{"compound": "SnSi5C2Ge4", "space_group": "Cm", "system": "+2.4% uniaxial strain along [100], other dimensions held", "method": "GGA-PBE", "mean nearest-neighbour (NN) spacing [Å]": 2.163, "shortest C–neighbor distance in the first coordination shell [Å]": 1.922, "longest C–neighbour distance in the first coordination sphere [Å]": 2.287}
{"compound": "Zn2AsBr", "space_group": "R3m", "system": "+0.75% shear deformation between [0001] and [1-100]", "method": "DFT-LDA", "remark": "without LO-TO splitting", "highest Γ-point phonon frequency [cm⁻¹]": 269}
{"compound": "GaAlAs2", "space_group": "P-4m2", "system": "ε_biax = -1.6% in the (001) plane", "method": "GFN1-xTB (tight binding)", "average volume per atom [Å³ per atom]": 22}
{"compound": "SrGaGeH", "space_group": "P3m1", "method": "HSE06@PBE", "computed direct band gap [eV]": 0.950}